Computed values

With harmonic transition-state theory on rev-vdW-DF2, we obtain for the bond-breaking step MoCl2* → MoCl* + Cl* on chlorine-precovered molybdenum (110), 7.1 Cl nm⁻² (1.12 nm² surface supercell) (remark: this method missed its lab check on clean surfaces' barriers; the layer rearranges into a higher form than its reference, and a lower one may exist; the saddle has no imaginary mode on a rigid slab) a log10 of the forward rate coefficient in s⁻¹ at 200 °C of 6.6, a log10 of the forward rate coefficient in s⁻¹ at 300 °C of 7.6, a log10 of the forward rate coefficient in s⁻¹ at 400 °C of 8.3 and a log10(k_rev/s⁻¹) at 300 °C, per site at unit coverages of 7.6.
Calculations on CCC* dissociation into C2* and C* on the Co/Si-terminated CoSi(100) surface with harmonic transition-state theory on optB88-vdW//rev-vdW-DF2 (remark: the same calculation in rev-vdW-DF2 missed its lab check on barriers) yield a log10 of the forward rate coefficient in s⁻¹ at 200 °C of -0.3, a log10 of the forward rate coefficient in s⁻¹ at 300 °C of 2.1 and a log10 of the forward rate coefficient in s⁻¹ at 400 °C of 3.7.
With harmonic transition-state theory on r2SCAN+rVV10//rev-vdW-DF2, we obtain for the loss of one H atom from adsorbed CH3CHNHCH3 to the Ru(0001) surface, leaving CH3CNHCH3* and H* (remark: the same calculation in rev-vdW-DF2 missed its lab check on barriers) a log10 of the forward rate coefficient in s⁻¹ at 200 °C of 10.8, a log10 of the forward rate coefficient in s⁻¹ at 300 °C of 11.2, a log10 of the forward rate coefficient in s⁻¹ at 400 °C of 11.5 and a log10(k_rev/s⁻¹) at 300 °C, per site at unit coverages of 7.5.
Calculations on CHCHCO* + O* → CCHCO* + OH* on Rh(111) with harmonic transition-state theory on optB88-vdW//rev-vdW-DF2 (remark: the same calculation in rev-vdW-DF2 missed its lab check on barriers) yield a log10 of the forward reaction rate per site in s⁻¹ at unit coverages and 200 °C of -0.5, a log10 of the forward reaction rate per site in s⁻¹ at unit coverages and 300 °C of 1.9, a log10 of the forward reaction rate per site in s⁻¹ at unit coverages and 400 °C of 3.6 and a log10(k_rev/s⁻¹) at 300 °C, per site at unit coverages of 4.1.
With harmonic transition-state theory on optB88-vdW//rev-vdW-DF2, we obtain for the reaction Rh(CH2CHCH2)2* + H* → Rh(CH2CHCH2)* + CH3CHCH2* on Si-terminated MnP-type RhSi(011) (axes b < a < c) (remark: the same calculation in rev-vdW-DF2 missed its lab check on barriers; the saddle is only one stage's, and another may be higher; DFT didn't follow the whole path) a log10 of the forward reaction rate per site in s⁻¹ at unit coverages and 200 °C of 4.9, a log10 of the forward reaction rate per site in s⁻¹ at unit coverages and 300 °C of 6.6, a log10 of the forward reaction rate per site in s⁻¹ at unit coverages and 400 °C of 7.7 and a log10(k_rev/s⁻¹) at 300 °C, per site at unit coverages of 1.7.
With harmonic transition-state theory on RPBE//rev-vdW-DF2, we obtain for the reaction NH3* + O* → NH2* + OH* on Si-terminated C54-TiSi2(111) a log10 of the forward reaction rate per site in s⁻¹ at unit coverages and 200 °C of 7.1, a log10 of the forward reaction rate per site in s⁻¹ at unit coverages and 300 °C of 8.0, a log10 of the forward reaction rate per site in s⁻¹ at unit coverages and 400 °C of 8.6 and a log10(k_rev/s⁻¹) at 300 °C, per site at unit coverages of 9.9.
With harmonic transition-state theory on RPBE//rev-vdW-DF2, we obtain for the loss of one H atom from adsorbed CH3CH2CH3 to the Ir(211) surface, leaving CH3CH2CH2* and H* (remark: the reactant is unbound in this method, so this means little) a log10 of the forward rate coefficient in s⁻¹ at 200 °C of 8.5, a log10 of the forward rate coefficient in s⁻¹ at 300 °C of 9.1 and a log10 of the forward rate coefficient in s⁻¹ at 400 °C of 9.6.
Calculations on the dissociation of Mo(HCl)(NH)Cl2* into Mo(NH)Cl2* and HCl* on Mo/N-terminated β-Mo2N(001) with harmonic transition-state theory on rev-vdW-DF2 (remark: this method missed its lab check on barriers) yield a log10 of the forward rate coefficient in s⁻¹ at 200 °C of 11.1, a log10 of the forward rate coefficient in s⁻¹ at 300 °C of 11.5, a log10 of the forward rate coefficient in s⁻¹ at 400 °C of 11.9 and a log10(k_rev/s⁻¹) at 300 °C, per site at unit coverages of 9.1.
With harmonic transition-state theory on rev-vdW-DF2, we obtain for the reaction Al(CH2CHCH2)I* → Al(CH2CHCH2)* + I* on Al/Co-terminated CoAl(110) (remark: this method missed its lab check on barriers) a log10 of the forward rate coefficient in s⁻¹ at 200 °C of 11.3, a log10 of the forward rate coefficient in s⁻¹ at 300 °C of 11.5, a log10 of the forward rate coefficient in s⁻¹ at 400 °C of 11.6 and a log10(k_rev/s⁻¹) at 300 °C, per site at unit coverages of 7.8.
Calculations on the decomposition of chemisorbed or physisorbed CH3CCH to surface-bound CH2CCH and H on N/Ti-terminated TiN(100) with harmonic transition-state theory on r2SCAN+rVV10//rev-vdW-DF2 (remark: the same calculation in rev-vdW-DF2 missed its lab check on barriers) yield a log10 of the forward rate coefficient in s⁻¹ at 200 °C of 3.6, a log10 of the forward rate coefficient in s⁻¹ at 300 °C of 5.3, a log10 of the forward rate coefficient in s⁻¹ at 400 °C of 6.6, a log10(k_rev/s⁻¹) at 300 °C, per site at unit coverages of 2.8 and a log10 of the probability of reaction per surface impingement from the gas at 300 °C of -5.7.
With harmonic transition-state theory on optB88-vdW//rev-vdW-DF2, we obtain for dissociation of adsorbed SiClOC(CH3)(CHC(CH3)(O)) into adsorbed acetylacetonate (acac) and adsorbed SiCl on the Ni/Si-terminated (111) surface of NiSi (acac: acetylacetonate) (remark: the same calculation in rev-vdW-DF2 missed its lab check on barriers; the barrier may be too low, as DFT didn't follow the whole path) a log10 of the forward rate coefficient in s⁻¹ at 200 °C of 7.3, a log10 of the forward rate coefficient in s⁻¹ at 300 °C of 8.5, a log10 of the forward rate coefficient in s⁻¹ at 400 °C of 9.4 and a log10(k_rev/s⁻¹) at 300 °C, per site at unit coverages of 3.9.
Calculations on the reaction B2* → 2 B* on Si-terminated TaSi2(10-12) with harmonic transition-state theory on rev-vdW-DF2 (remark: this method missed its lab check on barriers; the surface itself rearranges; a lower path, on which other bonds change too, may exist) yield a log10 of the forward rate coefficient in s⁻¹ at 200 °C of 3.3, a log10 of the forward rate coefficient in s⁻¹ at 300 °C of 5.0, a log10 of the forward rate coefficient in s⁻¹ at 400 °C of 6.2 and a log10(k_rev/s⁻¹) at 300 °C, per site at unit coverages of 2.0.
Calculations on *Si2H6 + *Cl → *SiH3SiH2 + *HCl on MoSi2(10-11) (hexagonal, Si-terminated) with harmonic transition-state theory on optB88-vdW//rev-vdW-DF2 (remark: the same calculation in rev-vdW-DF2 missed its lab check on barriers) yield a log10 of the forward reaction rate per site in s⁻¹ at unit coverages and 200 °C of -6.3, a log10 of the forward reaction rate per site in s⁻¹ at unit coverages and 300 °C of -3.0 and a log10 of the forward reaction rate per site in s⁻¹ at unit coverages and 400 °C of -0.7.
Calculations on dissociation of adsorbed W(OH) into W* and OH* on W(110) with harmonic transition-state theory on optB88-vdW//rev-vdW-DF2 (remark: the same calculation in rev-vdW-DF2 missed its lab check on barriers) yield a log10 of the forward rate coefficient in s⁻¹ at 200 °C of 3.0, a log10 of the forward rate coefficient in s⁻¹ at 300 °C of 4.6, a log10 of the forward rate coefficient in s⁻¹ at 400 °C of 5.7 and a log10(k_rev/s⁻¹) at 300 °C, per site at unit coverages of 7.1.
Calculations on the dissociation of Ta(NH2)Cl2* into Ta(NH)Cl2* and H* on N-terminated ε-TaN(10-11) with harmonic transition-state theory on rev-vdW-DF2 (remark: this method missed its lab check on barriers) yield a log10 of the forward rate coefficient in s⁻¹ at 200 °C of 4.9, a log10 of the forward rate coefficient in s⁻¹ at 300 °C of 6.3, a log10 of the forward rate coefficient in s⁻¹ at 400 °C of 7.3 and a log10(k_rev/s⁻¹) at 300 °C, per site at unit coverages of -7.1.
With harmonic transition-state theory on r2SCAN+rVV10//rev-vdW-DF2, we obtain for the reaction P(CH3)3* → P(CH3)2* + CH3* on Cu(111) (remark: the same calculation in rev-vdW-DF2 missed its lab check on barriers) a log10 of the forward rate coefficient in s⁻¹ at 200 °C of -4.4, a log10 of the forward rate coefficient in s⁻¹ at 300 °C of -1.4, a log10 of the forward rate coefficient in s⁻¹ at 400 °C of 0.8, a log10(k_rev/s⁻¹) at 300 °C, per site at unit coverages of 3.1 and a log10 of the probability of reaction per surface impingement from the gas at 300 °C of -2.9.
With harmonic transition-state theory on r2SCAN+rVV10//rev-vdW-DF2, we obtain for the reaction SiHN(C(CH3)(NCH(CH3)2))(CH(CH3)2)* → iPr-amd* + SiH* on Si-terminated CoSi2(111) (iPr-amd: N,N'-diisopropylacetamidinate) (remark: the same calculation in rev-vdW-DF2 missed its lab check on barriers) a log10 of the forward rate coefficient in s⁻¹ at 200 °C of 1.6, a log10 of the forward rate coefficient in s⁻¹ at 300 °C of 3.6, a log10 of the forward rate coefficient in s⁻¹ at 400 °C of 5.0 and a log10(k_rev/s⁻¹) at 300 °C, per site at unit coverages of 0.2.
With harmonic transition-state theory on r2SCAN+rVV10//rev-vdW-DF2, we obtain for conversion of adsorbed cyclo[C(CC)CCHCHCH] to adsorbed CCHCHCHCCC on NiAl(110) terminated by both Al and Ni (remark: the same calculation in rev-vdW-DF2 missed its lab check on barriers) a log10 of the forward rate coefficient in s⁻¹ at 200 °C of -2.0, a log10 of the forward rate coefficient in s⁻¹ at 300 °C of 0.7, a log10 of the forward rate coefficient in s⁻¹ at 400 °C of 2.6 and a log10 of the reverse rate constant in s⁻¹ at 300 °C of 5.3.
With harmonic transition-state theory on RPBE//rev-vdW-DF2, we obtain for the reaction Ir(EtCp)* + H* → Ir* + EtCpH* on Si-terminated IrSi(011) (axes b < a < c) (EtCpH: 1-ethylcyclopentadiene) (remark: the saddle is only one stage's, and another may be higher; a much lower path may exist; DFT didn't follow the whole path) a log10 of the forward reaction rate per site in s⁻¹ at unit coverages and 200 °C of -17.5, a log10 of the forward reaction rate per site in s⁻¹ at unit coverages and 300 °C of -12.3, a log10 of the forward reaction rate per site in s⁻¹ at unit coverages and 400 °C of -8.7 and a log10(k_rev/s⁻¹) at 300 °C, per site at unit coverages of 3.1.
With harmonic transition-state theory on rev-vdW-DF2, we obtain for H atom transfer from adsorbed SiH2I to the Si-terminated NbSi2(10-12) surface, leaving SiHI* (remark: this method missed its lab check on barriers; a bond is so stretched that an adsorbate may be little more than its pieces; further bonds break past the saddle) a log10 of the forward rate coefficient in s⁻¹ at 200 °C of 11.2, a log10 of the forward rate coefficient in s⁻¹ at 300 °C of 11.5 and a log10 of the forward rate coefficient in s⁻¹ at 400 °C of 11.7.
With harmonic transition-state theory on rev-vdW-DF2, we obtain for *Al(CH3CH(CH2)CH3)3F + *RhF5 → *Al(CH3CH(CH2)CH3)2F + *Rh(CH3CH(CH2)CH3)F5 over RhAl(110) (Al/Rh-terminated) (remark: this method missed its lab check on barriers; a lower path, on which other bonds change too, may exist; only an estimate, as no saddle converged; a reactant or product has no intact minimum) a log10 of the forward reaction rate per site in s⁻¹ at unit coverages and 200 °C of -12.6, a log10 of the forward reaction rate per site in s⁻¹ at unit coverages and 300 °C of -8.4 and a log10 of the forward reaction rate per site in s⁻¹ at unit coverages and 400 °C of -5.5.